Within r2SCAN, an In atom (bonded to 6 O; 2.57 Å from the defect) at interstitial H (charge +1; as a hydroxyl; nearest metals Zn at 2.5 Å, In at 2.6 Å, In at 2.6 Å, In at 3.0 Å and Zn at 3.2 Å) in amorphous In-Zn oxide (In:Zn = 5:1) (remark: such values missed their lab check, which had only other elements; a learned potential made the glass) is found to have a quadrupole coupling C_Q of ¹¹⁵In of 228 MHz and a field-gradient asymmetry η of 0.56. Within LAK on r2SCAN geometries, an In atom (bonded to 6 O; 2.74 Å from the defect) at an O vacancy holding two H (charge +2; as one H on metal and a hydroxyl; the missing O was bonded to 1 In, 1 Ga and 1 Zn; nearest metals Zn at 1.9 Å, Ga at 1.9 Å, In at 2.3 Å, Ga at 3.3 Å and In at 3.7 Å) in non-crystalline In–Ga–Zn oxide with [In]:[Ga]:[Zn] = 3:2:1 (remark: such values missed their lab check, which had only other elements; a learned potential made the glass) is found to have a quadrupole coupling C_Q of ¹¹⁵In of -289 MHz. Within r2SCAN, an In atom (with a share of the trapped electrons; neighbours O at 2.17, 2.19, 2.19 and 2.27 Å; nearest metal In at 2.99 Å; 1.89 Å from the defect) at an O vacancy with one H 2.9 Å away (charge -1; as H on metal; the missing O was bonded to 3 In and 1 Zn; the metals nearest to the vacant site are In at 1.9 Å, In at 2.1 Å, Zn at 2.2 Å, In at 2.2 Å and In at 3.6 Å) in non-crystalline In–Ga–Zn oxide with [In]:[Ga]:[Zn] = 4:1:1 (remark: such values missed their lab check, which had only other elements; a learned potential made the glass; it may ionize in a larger cell; metals trap two of the electrons, and in HSE06 such forms are almost never as stable as charge +1) is found to have a quadrupole coupling C_Q of ¹¹⁵In of 229 MHz and a field-gradient asymmetry η of 0.54. Within HSE06 on r2SCAN geometries, an In atom (bonded to 6 O at 2.10 to 2.31 Å) in amorphous In-Zn mixed oxide with a molar In-to-Zn ratio of 1:2 (no defects, quench #5) (remark: such values missed their lab check, which had only other elements; a learned potential made the glass) is found to have a quadrupole coupling C_Q of ¹¹⁵In of -180 MHz. Within HSE06 on r2SCAN geometries, an In atom (bonded to 5 O and 1 H; to 5 O without the defect; 2.08 Å from the defect) at interstitial H (charge -1; as H on metal; nearest metals Zn at 1.9 Å, Ga at 2.0 Å, In at 2.1 Å, In at 3.1 Å and In at 3.1 Å) in amorphous In-Ga-Zn oxide (In:Ga:Zn = 10:1:1) (remark: such values missed their lab check, which had only other elements; a learned potential made the glass; usually not the lowest form at this charge; the sign means little, as η is near 1) is found to have a quadrupole coupling C_Q of ¹¹⁵In of -124 MHz. An In atom (bonded to 5 O; 2.38 Å from the defect) at an O vacancy (charge +2; the missing O was bonded to 4 In and 1 Zn; nearest metals In at 2.3 Å, In at 2.3 Å, Zn at 2.4 Å, In at 2.4 Å and In at 2.5 Å) in amorphous In-Zn mixed oxide with a molar In-to-Zn ratio of 2:1 was studied in HSE06 on r2SCAN geometries (remark: such values missed their lab check, which had only other elements; a learned potential made the glass), where its quadrupole coupling C_Q of ¹¹⁵In equals 218 MHz. Within r2SCAN, an In atom (with a share of the trapped electrons; neighbours O at 2.12, 2.17 and 2.19 Å; nearest metal In at 3.19 Å; 2.94 Å from the defect) at interstitial H (charge -1; as a hydroxyl; nearest metals In at 2.6 Å, In at 2.7 Å, In at 2.7 Å, In at 2.9 Å and In at 3.5 Å) in In2O3 in the amorphous phase (remark: such values missed their lab check, which had only other elements; a learned potential made the glass; it may ionize in a larger cell; metals trap two of the electrons, and in HSE06 such forms are almost never as stable as charge +1; includes a lasting rearrangement of the glass) is found to have a quadrupole coupling C_Q of ¹¹⁵In of 247 MHz and a field-gradient asymmetry η of 0.23. An In atom (bonded to 6 O at 2.10 to 2.22 Å) in amorphous In-Zn mixed oxide with a molar In-to-Zn ratio of 1:1 (no defects, quench #7) was studied in r2SCAN (remark: such values missed their lab check, which had only other elements; a learned potential made the glass), where its quadrupole coupling C_Q of ¹¹⁵In equals 104 MHz and its field-gradient asymmetry η equals 0.22. Within HSE06 on r2SCAN geometries, an In atom (bonded to 5 O; 3.59 Å from the defect) at interstitial H (charge -1; as H on metal; nearest metals Zn at 1.7 Å, Zn at 2.0 Å, In at 2.4 Å, In at 2.8 Å and Ga at 3.6 Å) in non-crystalline In–Ga–Zn oxide with [In]:[Ga]:[Zn] = 2:3:1 (remark: such values missed their lab check, which had only other elements; a learned potential made the glass; usually not the lowest form at this charge; includes a lasting rearrangement of the glass) is found to have a quadrupole coupling C_Q of ¹¹⁵In of 214 MHz. An In atom (neighbours O at 2.12, 2.12, 2.17, 2.18 and 2.44 Å; H at 1.93 Å; nearest metal Ga at 3.06 Å; 1.93 Å from the defect) at interstitial H (charge -1; as H on metal; nearest metals In at 1.9 Å, In at 1.9 Å, Ga at 2.3 Å, In at 3.2 Å and Ga at 3.3 Å) in amorphous In-Ga mixed oxide with a molar In-to-Ga ratio of 2:1 was studied in LAK on r2SCAN geometries (remark: such values missed their lab check, which had only other elements; a learned potential made the glass; usually not the lowest form at this charge), where its quadrupole coupling C_Q of ¹¹⁵In equals 204 MHz and its field-gradient asymmetry η equals 0.73. Within HSE06 on r2SCAN geometries, an In atom (bonded to 4 O; 2.73 Å from the defect) at an O vacancy holding two H (charge +2; as one H on metal and a hydroxyl; the missing O was bonded to 3 In and 1 Ga; nearest metals Ga at 2.0 Å, In at 2.1 Å, In at 2.2 Å, In at 2.4 Å and In at 3.6 Å) in amorphous In-Ga oxide (In:Ga = 3:1) (remark: such values missed their lab check, which had only other elements; a learned potential made the glass) is found to have a quadrupole coupling C_Q of ¹¹⁵In of 206 MHz. An In atom (neighbours O at 2.16, 2.22, 2.29, 2.30 and 2.36 Å; H at 1.80 Å; nearest metal In at 3.29 Å; 1.8 Å from the defect) at interstitial H (charge -1; as H on metal; nearest metals In at 1.8 Å, In at 2.2 Å, In at 2.8 Å, Ga at 3.6 Å and In at 3.6 Å) in non-crystalline In–Ga–Zn oxide with [In]:[Ga]:[Zn] = 3:1:1 was studied in LAK on r2SCAN geometries (remark: such values missed their lab check, which had only other elements; a learned potential made the glass; the structure isn't a minimum in HSE06; usually not the lowest form at this charge; includes a lasting rearrangement of the glass), where its quadrupole coupling C_Q of ¹¹⁵In equals -320 MHz and its field-gradient asymmetry η equals 0.54.